Simulation summary

[GFN1-xTB (tight binding)] GeSi10Sn [Pm, #6]: mixing energy relative to GeSi5 and SnSi5 in the Pm structure = -13.02 meV atom⁻¹
[PET-OMat-S (machine-learned potential)] AuBiCuSn [P3m1, #156]: C44 = 18.32 GPa, νH = 0.396, longitudinal sound velocity vl (polycrystalline) = 2.911 km/s, polycrystalline transverse sound velocity = 1.207 km/s, Debye temperature from elastic wave velocities = 143.1 K